Computed values

Q: What does r²SCAN give for a slab model of the (100) surface of MnPd2Ga (about 8 Å thick ({110} on the underlying tetragonal axes))?
A: The work function is 4.38 eV.

Q: What does r²SCAN give for substitutional Co on the Ru site in LiLa2RuO6 in C2/m, no. 12 (1 in 4) (remark: not the ground state)?
A: The lattice constant a is 9.541 Å, the lattice constant b is 5.462 Å, the lattice constant c is 5.575 Å, the mean distance from the doped site to its 6 nearest neighbours is 1.871 Å and the change in volume per atom is -2.235 %.

Q: What does r²SCAN give for substitutional Hf on the Zr site (13-fold site) in Zr5Ru in C2/m, no. 12 (1 in 30)?
A: The density of states within about 0.4 eV of the Fermi level is 1.081 states/eV per atom.

Q: What does MACE-MPA-0 (machine-learned potential) give for substitutional Hf on the Ti site in L12 TiRh3 (1 in 8)?
A: The substitution energy is -0.45 eV.